Simulation summary

Within DFT (PBE), tetragonal Li2CaGeO4 in #121 is found to have a formation energy from the elements of -2.25 eV atom⁻¹.
tetragonal CsEuI2Br in #127 was studied in r2SCAN+rVV10, where its formation energy from the elements equals -1.95 eV atom⁻¹.